DFT results

La₂Au₃Ga₅ (#115), neutral La on the Ga site (La_Ga) (site 1 of 4), 30-atom supercell, referenced to the pure elements by DFT (PBEsol) -> formation energy -0.05 eV
Sr4SnP (P4/mmm) by HSE06 hybrid DFT -> density of states within about 0.2 eV of the Fermi energy 0.382 states/eV per atom
In₄P₂AsSb (#8), substitutional Ge impurity at the As site (Ge_As) (site 2 of 2), 1 of 6 replaced by HSE06 hybrid DFT -> calculated E_gap (HOMO-LUMO) 0.000 eV
Ru₅Pt₇ (#8), neutral Pt vacancy (V_Pt) (site 4 of 7), 36-atom host supercell by BEEF-vdW -> density of states within about 0.4 eV of the Fermi energy 1.094 states/eV per atom
Sc₃NbPd₁₂ (#123), neutral Sc vacancy (V_Sc) (site 1 of 2), 32-atom supercell, referenced to the pure elements by DFT (PBEsol) -> formation energy 5.39 eV
L12 Pt₃In (#221), substitutional Cd impurity at the Pt site (Cd_Pt), 1 of 24 replaced by r2SCAN meta-GGA -> cell length a 4.025 Å, mean dopant-site bond length (CN = 12) 2.863 Å, volume change per atom 0.816 %
enargite-type copper thiophosphate, substitutional Hg impurity at the Cu site (Hg_Cu) (site 1 of 2), 1 of 12 replaced by PET-OMat-S (machine-learned potential) -> energy of substitution 1.23 eV
MgV5Ru6, (001) film, about 13 Å thick ({110} on the underlying cubic axes), with Ni for the outermost Ru by r2SCAN meta-GGA -> net spin moment 0.35 Bohr magnetons per atom
VNiGe(001) (#11), 6.7 Å thick film by PET-OMat-S (machine-learned potential) -> specific surface energy 1.20 J/m²
Nb₂Ru(101̄0) (#164), 11.7 Å thick film by HSE06 hybrid DFT -> work function φ 3.80 eV
Bi₂Se₃O₁₀ (#15) by mTASK -> calculated widest gap in the density of states around E_F 5.242 eV, calculated E_gap (HOMO-LUMO) 5.242 eV
Sn₂PtSe₆ (#148), ultrathin sheet, 2 monolayers by DFT-LDA -> valence band maximum below the vacuum level 5.87 eV